First-principles data

Compound & Space group & System & Method & Remark & E_form [eV] \\
\hline
Sr2PtAuN & P4/mmm & neutral Au vacancy, 30-atom cell, from the pure elements & LAK & doubtful: it includes the strain energy of another functional's geometry & 1.50 \\
HfSn3S6Se2 & P3m1, no. 156 & neutral native Sn interstitial, relative to the pure elements, supercell of 36 atoms & DFT-LDA & doubtful: it includes the strain energy of another functional's geometry & -0.21 \\
Ca5Mg & P4/mmm, no. 123 & neutral missing Mg atom, Ca-rich case, periodic cell with 24 atoms & HSE06 hybrid DFT & doubtful: it includes the strain energy of another functional's geometry & 0.65 \\
Sn2PtSe6 & P-31m, no. 162 & neutral Pt-on-Sn antisite, relative to the pure elements, supercell of 27 atoms & SevenNet-l3i5 (machine-learned potential) & doubtful: it includes the strain energy of another functional's geometry & -0.32 \\
Ba2MgPd4Sb3 & P-4m2, no. 115 & neutral interstitial C atom, relative to the pure elements, supercell of 30 atoms & r2SCAN meta-GGA & - & 2.97 \\
TaNbO5 & Cc, no. 9 & neutral missing O atom (site 5 of 5), relative to the pure elements, supercell of 28 atoms & r²SCAN+rVV10 & - & 4.90 \\
CuAl7 & P1, no. 1 & neutral interstitial C atom, Cu-rich case, periodic cell with 32 atoms & r2SCAN meta-GGA & - & 1.20 \\
Zr5Ti3N8 & Cmm2 & neutral Zr vacancy (site 4 of 4), 32-atom cell, from the pure elements & PET-OMAD-S (machine-learned potential) & - & 3.41 \\
In3AlAsSb3 & C2 & neutral Al interstitial, 48-atom cell, from the pure elements & MS0 & doubtful: it includes the strain energy of another functional's geometry & 1.86 \\
ScFe5Ga7 & Imm2, no. 44 & neutral interstitial H atom, relative to the pure elements, supercell of 26 atoms & HSE06 hybrid DFT & doubtful: it includes the strain energy of another functional's geometry & 0.44 \\
Sr3Ca5 & R-3m, no. 166 & neutral missing Sr atom (next to 3 Ca and 9 Sr), Ca-rich case, periodic cell with 32 atoms & HSE06 hybrid DFT & doubtful: it includes the strain energy of another functional's geometry & 1.05 \\
Ru2PtAl3 & Cmmm, no. 65 & neutral missing Ru atom, relative to the pure elements, supercell of 24 atoms & DFT (PBEsol) & - & 2.00 \\
Li2BaSrSb2 & P-3m1 & neutral Sr-on-Li antisite, 24-atom cell, from the pure elements & r²SCAN+D3(BJ) & doubtful: it includes the strain energy of another functional's geometry & 1.33 \\
Y8GeAs4S3 & R-3m, no. 166 & neutral missing Y atom (next to 3 As, 1 Ge and 2 S), relative to the pure elements, supercell of 32 atoms & r2SCAN meta-GGA & - & 4.38 \\
Sc4In2AlN7 & Imm2, no. 44 & neutral missing N atom (site 2 of 7), relative to the pure elements, supercell of 28 atoms & HSE06 hybrid DFT & doubtful: it includes the strain energy of another functional's geometry & 3.42 \\
Cs2SnCl4Br2 & I4/mmm, no. 139 & neutral native Cs interstitial, relative to the pure elements, supercell of 36 atoms & PET-OMat-S (machine-learned potential) & - & -1.49 \\
K3TiNb2O9 & P-3m1, no. 164 & neutral Nb-on-K antisite (site 2 of 2), relative to the pure elements, supercell of 30 atoms & mBEEF & doubtful: it includes the strain energy of another functional's geometry & -2.23 \\
ScZrRh6 & P4/mmm, no. 123 & neutral missing Rh atom (site 2 of 2), relative to the pure elements, supercell of 32 atoms & N12 & doubtful: it includes the strain energy of another functional's geometry & 2.42 \\
Al5NAs4 & Cm, no. 8 & neutral As-on-Al antisite (site 2 of 5), relative to the pure elements, supercell of 50 atoms & MS1 & doubtful: it includes the strain energy of another functional's geometry & 2.66 \\
InAl3Sb4 & I-42m, no. 121 & neutral missing Al atom (site 1 of 2), relative to the pure elements, supercell of 32 atoms & HSE06 hybrid DFT & doubtful: it includes the strain energy of another functional's geometry & 3.34 \\
Au3InSbBi & P2_1/m, no. 11 & neutral missing Sb atom, relative to the pure elements, supercell of 24 atoms & rev-vdW-DF2 & doubtful: it includes the strain energy of another functional's geometry & 0.34 \\
ScW2Fe9 & R-3m & neutral Fe vacancy (12-fold site), 36-atom cell, from the pure elements & SevenNet-l3i5 (machine-learned potential) & - & 1.00 \\
SnSi2Ge3 & P2_1, no. 4 & neutral Sn-on-Si antisite (site 2 of 2), relative to the pure elements, supercell of 24 atoms & DFT-LDA & - & 0.21 \\
KNa2PO3S & Cm, no. 8 & neutral Na-on-K antisite, relative to the pure elements, supercell of 32 atoms & r2SCAN meta-GGA & - & 0.49 \\
Sr2MgIr4Ge3 & P-4m2 & neutral C interstitial, 30-atom cell, from the pure elements & DFT (PBEsol) & - & 1.63 \\
Ti4TaV3C4 & R3m, no. 160 & neutral missing C atom (next to 3 Ti and 3 V), relative to the pure elements, supercell of 24 atoms & DFT (PBEsol) & - & 2.53 \\
Sn3Se4 & R-3m, no. 166 & neutral interstitial O atom, Se-rich case, periodic cell with 28 atoms & r2SCAN meta-GGA & doubtful: it includes the strain energy of another functional's geometry & -0.31 \\
Mg9InSn2 & P4/mmm, no. 123 & neutral In-on-Sn antisite, relative to the pure elements, supercell of 24 atoms & r²SCAN+SOC & doubtful: it includes the strain energy of another functional's geometry & 0.14 \\
InAl5P2Sb4 & P1, no. 1 & neutral P-on-Al antisite (site 5 of 5), relative to the pure elements, supercell of 36 atoms & HSE06 hybrid DFT & doubtful: it includes the strain energy of another functional's geometry & 2.40 \\
Sr2CaPbSe4 & P2/m, no. 10 & neutral Ca-on-Pb antisite, relative to the pure elements, supercell of 32 atoms & vdW-DF-cx & doubtful: it includes the strain energy of another functional's geometry & -3.09 \\
Al6PAs5 & C222, no. 21 & neutral P-on-Al antisite (next to 3 As and 1 P), relative to the pure elements, supercell of 48 atoms & r²SCAN+D3(BJ) & doubtful: it includes the strain energy of another functional's geometry & 3.21 \\
hcp magnesium & P6_3/mmc, no. 194 & neutral interstitial H atom, relative to the pure elements, supercell of 36 atoms & r2SCAN meta-GGA & - & 0.10 \\